We ran MACE-MPA-0 (machine-learned potential) on Zn7S4Se3 (space group R3m) (+0.8% biaxial strain in the (0001) plane) and found that its cell volume per atom is 21.9 Å³ per atom.
We ran DFT (LDA) on Ba2Ti2Se3Te3 (space group P-6m2) (at 2 GPa) and found that its cell volume per atom is 26.1 Å³ per atom.
We ran DFT-PBEsol on Ti6AlSiC4 (space group P-6m2) (-1.5% biaxial strain in the (0001) plane) and found that its strain component in the direction normal to (0001) is 0.828 %.
When In₃Ga₄Sb₂As₅ (space group R3m, no. 160) is calculated with PET-OMAD-S (machine-learned potential), the ΔHf is -0.17 eV atom⁻¹.
When Ba2TiTaO6 (space group P4/mmm) is calculated with DFT-PBEsol, the stiffness matrix element C33 is 318.3 GPa and the stiffness matrix element C44 is 104.0 GPa.
We ran PET-OMat-S (machine-learned potential) on LuNbC₂ (space group R-3m, no. 166) and found that its cell volume per atom is 12.7 Å³ per atom.
When CoCu₃ (space group R-3m, no. 166) is calculated with DFT-PBE, the unit-cell parameter a is 2.526 Å, the c-axis lattice parameter is 25.22 Å, the density is 8.921 g/cm^3 and the mean nearest-neighbour (NN) spacing is 2.526 Å.
We ran DFT-PBEsol on Sc2InN3 (space group P4/mmm) (+1.5% uniaxial strain along [001]) and found that its cell volume per atom is 11.7 Å³ per atom.
When YOs₄Sb₁₂ (space group Im-3, no. 204) is calculated with r2SCAN+D3(BJ) (remark: doubtful), the DOS within ~0.4 eV of EF is 0.313 states/eV per atom.
We ran DFT-PBEsol on a sheet of InI (+1.6% biaxial strain in its plane) and found that its mh* (harmonic average over directions) is 0.247 mₑ, its strain energy is 1.808 meV/atom and its average in-plane stress (tensile positive) is 0.431 N/m.
We ran DFT-PBE on W₃MoO₁₂ (space group P4mm, no. 99) ((001)-plane biaxial strain: -1.6%) and found that its unit-cell parameter a is 5.263 Å, its c-axis lattice parameter is 8.231 Å, its density is 6.114 g/cm^3, its mean nearest-neighbour (NN) spacing is 1.816 Å, its d_min(W–first shell) is 1.742 Å and its longest W–neighbour distance in the first coordination sphere is 1.897 Å.
We ran HSE06@PBE on BaSnHf₂O₆ (space group P4/mmm, no. 123) and found that its calculated E_gap is 4.27 eV.
We ran Tersoff (force field) on GeSi5 (space group P3m1) (+0.75% biaxial strain in the (0001) plane) and found that its cell volume per atom is 20.7 Å³ per atom.
We ran SevenNet-l3i5 (machine-learned potential) on Sn2SeS3 (space group R-3m) and found that its stiffness matrix element C44 is 16.75 GPa, its ν_VRH is 0.270, its vL (polycrystal) is 3.540 km/s, its transverse sound velocity vt of the polycrystalline aggregate is 1.989 km/s and its θD^el is 224.0 K.
We ran DFT-PBE on ZrSi₂O₆ (space group C2, no. 5) (+2% uniaxial deformation along [100]) and found that its cell volume per atom is 16.5 Å³ per atom.
We ran PBE0@PBE on Ga2AlP3 (space group P3m1) (+1% biaxial strain in the (11-20) plane, other dimensions held) and found that its calculated E_gap is 2.94 eV.
We ran RPBE on Cu₃Mg₂CdP₄ (space group P-42m, no. 111) and found that its ΔHf is -0.02 eV atom⁻¹.
We ran GW (G0W0@PBE) on HfZrSi₂O₈ (space group Amm2, no. 38) (at 6 GPa) and found that its calculated direct gap Eg,dir is 4.462 eV.
When Eu2Zn2In (space group P4/mbm) is calculated with PBE+U, the net spin moment is 2.93 μB/atom.
We ran GFN1-xTB (tight binding) on NiCu₇ (space group C2/m, no. 12) ((001)-plane biaxial strain: +1.2%) and found that its cell volume per atom is 13.8 Å³ per atom.
We ran DFT (r2SCAN) on HfNbAlC (space group P-3m1, no. 164) (-1.5% uniaxial deformation along [0001]) and found that its strain averaged over the two transverse directions is 0.365 %.
We ran MACE-MPA-0 (machine-learned potential) on SnGeHfZrO₆ (space group R3m, no. 160) and found that its stiffness matrix element C44 is 29.08 GPa.
We ran DFT-PBEsol on HfTiV₂O₈ (space group Pm, no. 6) ((010)-plane biaxial strain: +1.6%) and found that its net spin moment is 0.17 μB/atom.
We ran DFT (r2SCAN) on NaCl-type InSe and found that its cell volume per atom is 25.1 Å³ per atom.